The reaction O-AlEt2* + NH3 → O-AlEt(NH2)* + C2H6 (co-reactant's ligand exchange; following O-H* + AlEt3 → O-AlEt2* + C2H6; the grafted Al is bonded to one O and one OH of the surface) on α-cristobalite SiO2(101) surface with a single-silanol density of 4.9 nm⁻² (1.63 nm² surface cell) was studied in transition-state theory on ωB97M-V//r2SCAN+rVV10 with a CCSD(T) cluster correction (remark: r2SCAN+rVV10 missed its lab check on barriers), where its base-10 logarithm of the rate constant (s⁻¹) at 400 °C, with the adsorbed state as the initial state equals 5.9. Within transition-state theory on HSE06-D3(BJ)//r2SCAN+rVV10 with a ωB97M-V cluster correction, the reaction SnCl2(g) + H* → SnHCl2* (insertion in a surface bond) at a surface Si atom on (110)-oriented Si surface capped with H atoms (1.25 nm² supercell) (remark: not checked against measurements) is found to have a log_10 k(800 °C) for barrier crossing by the adsorbed reactant (k in s⁻¹) of 4.4 and a log_10 k(1000 °C) for barrier crossing by the adsorbed reactant (k in s⁻¹) of 5.7.